Within DFT (PBE), PbSnO3 [Amm2] (-2% uniaxial strain along [001]) is found to have an a of 4.138 Å, a cell length b of 5.881 Å, a c-axis length of 5.792 Å, a mass per unit volume of 8.811 g/cc, an average distance from each atom to its closest neighbor of 2.116 Å and a shortest Sn–X distance (X in the first shell) of 2.033 Å. Experiment gives unstrained PbSnO3 (phase not stated) a density of 8.1 g/cm³.
Sr6V3FeO14 [No. 38] was studied in DFT (r2SCAN), where its largest atomic spin magnetic moment equals 4.060 μ_B.
FeCoNi [I4mm] (at 8 GPa) was studied in DFT (PBE), where its a equals 2.459 Å, its c-axis length equals 10.68 Å, its mass per unit volume equals 8.925 g/cc, its average distance from each atom to its closest neighbor equals 2.457 Å, its shortest Fe–X distance (X in the first shell) equals 2.459 Å and its longest center-to-vertex distance in the Fe coordination polyhedron equals 2.507 Å.
Within mBJ, SrCaSn2O6 [P4/mmm] (on the lattice of SrPbSn2O6) is found to have an effective mass of electrons of 0.28 mₑ.